| Compound | Space group | Method | Remark | Formation energy referenced to the I-4m2 phases of ScGeSbTe4 and ScSnSbTe4 [meV per atom] |
|---|---|---|---|---|
| Sc2SnGeSb2Te8 | C222 | DFT-r2SCAN | doubtful: it includes the strain energy of another functional's geometry | -1.846 |